At the r2SCAN+U level, Cu6MoO8 (Pm-3) shows a gap slope with pressure of 7.0 meV/GPa, a calculated gap slope with log volume of -1.11 eV, a calculated least direct gap slope with log volume of -1.17 eV, a log moment slope with log volume of 0.23 and a hydrostatic bulk modulus of 159 GPa.